Fe3Sn in Fm-3m, #225, Zn incorporated on the Fe sublattice (next to 4 Fe and 4 Sn), 4.17% Zn by PBEsol -> density of states within about 0.4 eV of the Fermi level 0.852 states/eV per atom, spin polarisation near the Fermi level -37.10 %, net spin moment of the cell 48.77 μB, largest spin moment on one atom 2.571 μB
IrPtGe in F-43m, #216, neutral Ge-on-Pt antisite, 24-atom cell by rev-vdW-DF2 -> density of states within about 0.4 eV of the Fermi level 0.292 states/eV per atom
TaNb4Si3 in C2/c, neutral Nb-on-Ta antisite, 32-atom cell by PBEsol -> density of states within about 0.4 eV of the Fermi level 0.553 states/eV per atom
Y2Rh3Si in R-3m, neutral Si vacancy, 24-atom cell by HSE06 -> density of states within about 0.4 eV of the Fermi level 0.373 states/eV per atom